Calculated properties

Compound	Space group	Case	Method	Remark	Result
CH2CHCHC adsorbed on CsCl-type RuSi(110) with Ru/Si termination	-	-	rev-vdW-DF2	-	nearest surface Si distance from adsorbate C 1.84 Å; nearest surface Ru distance from adsorbate C 2.06 Å; longest carbon-carbon bond length in the adsorbate 1.50 Å; r_max(C–H), adsorbate-internal bonds 1.10 Å
hexagonal Al3Zr4	P6/mmm, hexagonal	hop of a host Zr atom into an adjacent Zr vacancy, diffusion step of 2.58 Å between crystallographically equivalent Zr sites, Wyckoff position 2e, displacement 0, 0, 0.48 in lattice coordinates	PBEsol + a wind-force scattering model	the same calculation in r2SCAN missed its lab check; the scattering model may not suit this case; not relaxed in its magnetic state; its sign is often wrong in transition metals	K (= Z*w·ρ, j ∥ jump direction, negative along the electron flow) 334 μΩ-cm